Compound, Space group, Theory, HSE06 direct–fundamental gap difference including SOC [eV], HSE06 band gap reduction due to spin-orbit coupling [eV]
BeSi3As2, I-4m2, HSE06 with spin-orbit coupling, 0.00, 0.06
CuHgAlTe3, C2221, HSE06 with spin-orbit coupling, 0.00, 0.24
AgSi2P3, Cc, HSE06 with spin-orbit coupling, 0.01, 0.00
Zn2AuAlTe4, I-42m, HSE06 with spin-orbit coupling, 0.00, 0.24
Cd4TeS3, R3m, HSE06 with spin-orbit coupling, 0.00, 0.31
RbKCu2Te2, Cm, HSE06 with spin-orbit coupling, 0.10, 0.01
CuHg2Be2GaTe6, P2221, HSE06 with spin-orbit coupling, 0.06, 0.27
Be3AlAsTe3, P3m1, HSE06 with spin-orbit coupling, 0.31, 0.28
K2Pd3S4, Fmmm, HSE06 with spin-orbit coupling, 0.16, 0.00
LiYMgSe3, C2/m, HSE06 with spin-orbit coupling, 0.45, 0.12
Mg3Te2Se, Cc, HSE06 with spin-orbit coupling, 0.00, 0.22
BC2N, R3m, HSE06 with spin-orbit coupling, 2.23, 0.00
SrSnAs2, C2/c, HSE06 with spin-orbit coupling, 0.00, 0.06
NaBiTe2, C2/c, HSE06 with spin-orbit coupling, 0.10, 0.64
Au3VTe4, P-43m, HSE06 with spin-orbit coupling, 0.44, 0.10
AgCu2TaTe4, P-42m, HSE06 with spin-orbit coupling, 0.65, 0.15